{"compound": "Cd-substituted 3C-SiC (F-43m, 1.56% of the Si sublattice, dopant concentration 7.6×10²⁰ cm⁻³)", "system": "periodic neutral impurities, r2SCAN lattice of the undoped host, spin-orbit coupling neglected", "method": "r2SCAN", "remark": "not checked against measurements; the valence band edge is ill-defined", "calculated mean energy of the lowest minority-spin impurity band in the gap (above the valence band edge) [eV]": 0.36, "calculated bottom of the lowest minority-spin impurity band in the gap (above the valence band edge) [eV]": 0.19, "calculated top of the lowest minority-spin impurity band in the gap (above the valence band edge) [eV]": 0.82, "filling of the lowest minority-spin impurity band in the gap [%]": 91, "share on Cd of the lowest minority-spin impurity band in the gap [%]": 20, "share on Cd's neighbors of the lowest minority-spin impurity band in the gap [%]": 41}
{"compound": "4H-SiC (P63mc) with Cd on 1.56% of the C sites (7.6×10²⁰ cm⁻³)", "system": "periodic array of neutral dopants, site beside 4 Si (hexagonal), at the undoped r2SCAN lattice, site symmetry 3m, no spin-orbit coupling", "method": "r2SCAN", "remark": "not checked against measurements", "calculated mean energy of the lowest minority-spin impurity band in the gap (above the valence band edge) [eV]": 1.75, "calculated bottom of the lowest minority-spin impurity band in the gap (above the valence band edge) [eV]": 1.66, "calculated top of the lowest minority-spin impurity band in the gap (above the valence band edge) [eV]": 1.80, "filling of the lowest minority-spin impurity band in the gap [%]": 100, "share on Cd of the lowest minority-spin impurity band in the gap [%]": 27, "share on Cd's neighbors of the lowest minority-spin impurity band in the gap [%]": 29}